DFT results

With PBEsol, we obtain for NiAg₂Al₃ [#123] (-1.5% (001) biaxial strain) a D(E) averaged from about 0.2 eV below to about 0.2 eV above E_F of 0.267 states/eV per atom, an E_strain of 1.669 meV per atom and a mean biaxial stress (tension positive) of -0.937 GPa.

With r²SCAN, we obtain for ZrCrN2 [P-3m1] (on the lattice of ZrMoN2) a D(E) averaged from about 0.2 eV below to about 0.2 eV above E_F of 0.309 states/eV per atom, a mean Fermi speed of 4.739 10⁵ m/s, a near-E_F spin polarization of 26.28 % and a largest single-site spin moment (m_max) of 2.386 Bohr magnetons.

With PBEsol+SOC, we obtain for TaW [#65] (uniaxial strain ε = -3% along [010]) a D(E) averaged from about 0.2 eV below to about 0.2 eV above E_F of 0.745 states/eV per atom and a mean Fermi speed of 6.277 10⁵ m/s.

Calculations on Ni₃CuAl₄ [#166] (-1% (0001) biaxial strain) with PBE yield a D(E) averaged from about 0.2 eV below to about 0.2 eV above E_F of 0.335 states/eV per atom.

Calculations on K2Au3 [Immm] (+3.6% biaxial strain in the (001) plane) with LDA yield a D(E) averaged from about 0.2 eV below to about 0.2 eV above E_F of 0.203 states/eV per atom, an E_strain of 29.11 meV per atom and a mean biaxial stress (tension positive) of 4.680 GPa.

With PBE, we obtain for HfTi₂VSi₄ [#47] a D(E) averaged from about 0.2 eV below to about 0.2 eV above E_F of 0.607 states/eV per atom.

With LDA, we obtain for CoSnH₃ [#63] (uniaxial strain ε = -1.5% along [001]) a D(E) averaged from about 0.2 eV below to about 0.2 eV above E_F of 0.330 states/eV per atom, an E_strain of 0.657 meV per atom and a σ (uniaxial, tension positive) of -1.514 GPa.

Calculations on NiCu₃Al₃ [#8] with PBE yield a D(E) averaged from about 0.2 eV below to about 0.2 eV above E_F of 0.239 states/eV per atom.

Calculations on MoReSe4 [P-6m2] with rev-vdW-DF2 yield a D(E) averaged from about 0.2 eV below to about 0.2 eV above E_F of 0.589 states/eV per atom, a near-E_F spin polarization of 10.12 % and a largest single-site spin moment (m_max) of 0.304 Bohr magnetons.

Calculations on C15 ZrZn₂ [#227] (-3% uniaxial deformation along [001], cell otherwise fixed) with optB88-vdW yield a D(E) averaged from about 0.2 eV below to about 0.2 eV above E_F of 1.203 states/eV per atom, an E_strain of 10.08 meV per atom and a σ (uniaxial, tension positive) of -7.114 GPa.

Calculations on Heusler MnRh₂Ge with r²SCAN yield a D(E) averaged from about 0.2 eV below to about 0.2 eV above E_F of 0.298 states/eV per atom, a mean Fermi speed of 5.640 10⁵ m/s, a near-E_F spin polarization of 70.93 % and a largest single-site spin moment (m_max) of 3.871 Bohr magnetons.

Calculations on Ti₄ZnGeC₂ [#187] (+1% (10-10) biaxial strain) with PBEsol yield a D(E) averaged from about 0.2 eV below to about 0.2 eV above E_F of 0.509 states/eV per atom.

Calculations on Ga₂SeTe₂ [#166] with PBE+D3(BJ) yield a D(E) averaged from about 0.2 eV below to about 0.2 eV above E_F of 0.384 states/eV per atom.

Calculations on Ag₃Cd [#194] (uniaxial strain ε = -1.5% along [0001]) with PBEsol yield a D(E) averaged from about 0.2 eV below to about 0.2 eV above E_F of 0.221 states/eV per atom, an E_strain of 1.832 meV per atom and a σ (uniaxial, tension positive) of -1.901 GPa.

With PBE, we obtain for PdCd₃ [#221] a D(E) averaged from about 0.2 eV below to about 0.2 eV above E_F of 0.319 states/eV per atom, a mean Fermi speed of 11.66 10⁵ m/s, a Drude plasma energy ħω_p averaged over directions of 8.072 eV and a mean ρ_0 × λ over crystal directions of 9.216 10⁻¹⁶ Ω m².

Calculations on Ga₂Ge₂Te₅ [#164] with rVV10 yield a D(E) averaged from about 0.2 eV below to about 0.2 eV above E_F of 0.450 states/eV per atom.

With rSCAN, we obtain for RuMo2Si6 [P-3m1] (at 3 GPa) a D(E) averaged from about 0.2 eV below to about 0.2 eV above E_F of 0.503 states/eV per atom.

With PBEsol+D3(BJ), we obtain for NaSb [#194] (atoms initially in the NiAs-type arrangement) a D(E) averaged from about 0.2 eV below to about 0.2 eV above E_F of 0.531 states/eV per atom.

With LDA, we obtain for ZrTiGe₂ [#166] (uniaxial strain ε = +0.8% along [0001]) a D(E) averaged from about 0.2 eV below to about 0.2 eV above E_F of 0.291 states/eV per atom.

With LDA (VWN), we obtain for hcp Mg [P63/mmc] a D(E) averaged from about 0.2 eV below to about 0.2 eV above E_F of 0.385 states/eV per atom, a mean Fermi speed of 10.07 10⁵ m/s, a Drude plasma energy ħω_p averaged over directions of 7.918 eV, an ab-plane unscreened plasma frequency of 7.692 eV, an intraband plasma energy for polarisation parallel to the c axis of 8.352 eV and a mean ρ_0 × λ over crystal directions of 9.158 10⁻¹⁶ Ω m².

With PBE+SOC, we obtain for Ti₂PdAu [#25] (uniaxial strain ε = -0.75% along [001]) a D(E) averaged from about 0.2 eV below to about 0.2 eV above E_F of 1.148 states/eV per atom and a mean Fermi speed of 2.579 10⁵ m/s.

Calculations on rock-salt ScBi [Fm-3m] (+1% uniaxial strain along [111], other dimensions held) with PBE yield a D(E) averaged from about 0.2 eV below to about 0.2 eV above E_F of 0.196 states/eV per atom, a mean Fermi speed of 6.369 10⁵ m/s, an E_strain of 0.786 meV per atom and a σ (uniaxial, tension positive) of 0.879 GPa.

With r²SCAN, we obtain for Ti₄CN₃ [#12] (+2.4% (001) biaxial strain) a D(E) averaged from about 0.2 eV below to about 0.2 eV above E_F of 0.361 states/eV per atom.

With PW91, we obtain for NbMoN₂ [#194] a D(E) averaged from about 0.2 eV below to about 0.2 eV above E_F of 0.354 states/eV per atom.